Calculated properties

Compound & Symmetry & Case & Theory & Remark & Result \\
\hline
BiSn$_3$Cu$_4$ & Pmm2 & - & SevenNet-l3i5 (machine-learned potential) & - & E$_{form}$ 0.02 eV per atom \\
SnAuCu(110) surface & F$\bar{4}$3m & 8.6 Å film & PBEsol & doubtful & average DOS within approximately ±0.2 eV of the Fermi level 0.355 states/eV per atom \\
SnPd$_6$Ba$_2$P & R$\bar{3}$m & neutral barium monovacancy, 30-atom cell, from the pure elements & PBEsol & - & E$_{form}$ 3.70 eV \\
GaAl$_3$AsP$_2$Bi & Cm & - & vdW-DF2 & - & E$_{form}$ -0.45 eV per atom \\
AuRh$_2$La$_5$ & Fmmm & neutral gold-on-rhodium antisite defect (site 1 of 2), 32-atom cell, from the pure elements & r2SCAN & - & E$_{form}$ 0.06 eV \\
Ni$_6$RhW(100) surface & I4/mmm & 7.3 Å film & PBEsol & - & average DOS within approximately ±0.2 eV of the Fermi level 1.221 states/eV per atom; spin polarization near the Fermi level -6.69 %; highest spin moment of any atom 0.086 Bohr magnetons \\
Au$_5$Ba$_2$As$_3$ & C222 & - & optB88-vdW & - & average DOS within approximately ±0.4 eV of the Fermi level 0.315 states/eV per atom \\
MgZn2Te3 & P21 & Au substituting for Zn (site 1 of 2), 1 in 8 & PBEsol & - & substitutional energy 1.39 eV \\
VPd11 & Cmmm & - & PBEsol & - & Debye temperature derived from elastic moduli 340.0 K \\
CuRh2Sn2 & Pmma & neutral Sn interstitial, 30-atom cell & r2SCAN & - & largest displacement of a host atom 2.663 angstrom \\
AlNiMoTa & F$\bar{4}$3m & - & HLE17 & doubtful: the average over energy may be far from the value at the Fermi level itself, and can even change the other way & average DOS within approximately ±0.4 eV of the Fermi level 0.662 states/eV per atom \\
Sn$_3$Al$_3$Zn$_6$Zr$_4$ & Fmmm & - & r2SCAN & - & mean separation ⟨d⟩ between tin and its 12 closest neighbors 2.949 angstrom \\